Calculated properties

compound, system, theory, remark, result
(1-102) surface of α-Al2O3 with 4.1 HF per nm² adsorbed on the clean surface, 1.22 nm² supercell, r2SCAN+rVV10, -, mean Bader charge (added F bonded to 1 Al) -0.88 e; mean F-Al bond length (added F bonded to 1 Al) 1.713 Å
(010) surface of α-MoO3 with 10.8 HBr per nm² adsorbed on the clean surface, 1.29 nm² supercell, r2SCAN+rVV10, "a rebuilt layer, which a real surface needn't reach; the slab may be too thin", mean Bader charge (added H bonded to 1 O) 0.64 e; mean H-O bond length (added H bonded to 1 O) 1.007 Å
"O-adsorbed Rh(111) (θ = 8.0 O/nm², initially adsorbate-free surface)", 0.75 nm² supercell, r2SCAN+rVV10, r2SCAN+rVV10's magnetism here may be an artefact, "mean Bader charge (added O bonded to 3 Rh, in an fcc hollow) -0.74 e; mean O-Rh bond length (added O bonded to 3 Rh, in an fcc hollow) 1.970 Å"
"GaN(10-10), with one NH2 on each top Ga and one H on each top N, after replacing 2.0 NH2 per nm² by Cl", 0.99 nm² cell, r2SCAN+rVV10, -, mean Bader charge (added Cl bonded to 1 Ga) -0.66 e; mean Cl-Ga bond length (added Cl bonded to 1 Ga) 2.218 Å
"AlN(0001), with three F for every four top Al atoms, after replacing 1.0 N per nm² by 3 F each", 1.00 nm² cell, r2SCAN+rVV10, "a rebuilt layer, which a real surface needn't reach; the polar slab has an unscreened field", mean Bader charge (added F bonded to 1 Al) -0.88 e; mean F-Al bond length (added F bonded to 1 Al) 1.661 Å
"F-adsorbed Ir(100) (θ = 6.8 F/nm², initially adsorbate-free surface)", 1.18 nm² supercell, r2SCAN+rVV10, -, mean Bader charge (added F bonded to 2 Ir) -0.58 e; mean F-Ir bond length (added F bonded to 2 Ir) 2.079 Å
"Cl-passivated Ge(111), one Cl per top Ge, with 14.4 nm⁻² O added by adsorption", 1.25 nm² supercell, r2SCAN+rVV10, "a rebuilt layer, which a real surface needn't reach", "mean Bader charge (added O bonded to 2 Ge, with at least one of those over 0.6 Å above it) -1.26 e; mean O-Ge bond length (added O bonded to 2 Ge, with at least one of those over 0.6 Å above it) 1.771 Å"
"W(110), with half a layer of O in threefold hollows (2×1), after adsorbing 3.5 F per nm²", 1.13 nm² cell, r2SCAN+rVV10, -, mean Bader charge (added F bonded to 3 W) -0.72 e; mean F-W bond length (added F bonded to 3 W) 2.259 Å